DFT results

r²SCAN run on MnIr4Ga3 (space group I4/mmm) finished: density of states at the Fermi energy including spin-orbit interaction = 0.19 per eV per atom
HSE run on BaSr2Y6O12 (space group P-6) finished: theoretical smallest direct band-gap energy Eg,dir = 4.43 eV, theoretical band gap including spin-orbit coupling = 4.42 eV
r²SCAN run on KGaS2 (space group C2/c) finished: energy spacing of the two uppermost valence bands = 0.00 eV
r²SCAN run on GaRhF6 (space group R-3) finished: band gap pressure coefficient = 58.6 meV/GPa, theoretical band gap volume deformation potential = -2.96 eV, theoretical derivative of the smallest direct gap with respect to ln V = -2.96 eV, bulk modulus B = 50.5 GPa